DFT results

TiVWSi6 (Fmm2, no. 42) was studied in LDA, where its formation energy equals -0.48 eV/atom. Within MACE-MPA-0 (machine-learned potential), CaScCu2Ge2 (P-3m1) is found to have a formation energy of -0.57 eV/atom. Within LDA, LaRh2B2O (I4/mmm, no. 139) (remark: doubtful: it includes the strain energy of another functional's geometry) is found to have a formation energy of -1.33 eV/atom. Ti6MoWCo4 (I4/mmm, no. 139) was studied in SevenNet-0 (machine-learned potential), where its formation energy equals -0.41 eV/atom. SrLa (P4/nmm, no. 129) was studied in mBEEF, where its formation energy equals 0.07 eV/atom. Fr4AgBr3 (Cmmm, no. 65) was studied in r2SCAN, where its formation energy equals -1.47 eV/atom. Ge4S7O (P1, no. 1) was studied in SevenNet-0 (machine-learned potential), where its formation energy equals -0.43 eV/atom. Within HSE06+D3(BJ), HfZrTiS6 (R3) is found to have a formation energy of -1.76 eV/atom. Within LDA, La3AuAl3Si2 (P-62m, no. 189) is found to have a formation energy of -0.66 eV/atom. B7NP6 (I-4m2, no. 119) was studied in PBEsol, where its formation energy equals -0.37 eV/atom. YAgAu2 (P4/mmm, no. 123) was studied in HSE06, where its formation energy equals -0.45 eV/atom. Within r2SCAN+SOC, HfTi3CN2 (Imm2, no. 44) is found to have a formation energy of -1.42 eV/atom. Within r2SCAN-L, YZn2Al2 (I4/mmm, no. 139) is found to have a formation energy of -0.44 eV/atom. CoZn2Al6 (P-62m, no. 189) was studied in SCAN, where its formation energy equals -0.17 eV/atom. Within r2SCAN, InGaPAs (Pmm2, no. 25) is found to have a formation energy of -0.41 eV/atom. Within SevenNet-l3i5+D3(BJ) (machine-learned potential), Ba2Al2Se5 (P-3m1, no. 164) is found to have a formation energy of -1.25 eV/atom.